Calculated properties

Calculations on MoSi<sub>2</sub> (C11b), (112)[1-10] symmetric tilt GB, As on Si site (substituting on the most compressed Si site, one solute atom per 0.82 nm²) with r2SCAN (remark: not checked against measurements) yield a segregation energy from a substitutional site in bulk MoSi2 (negative if bound) of 0.08 eV.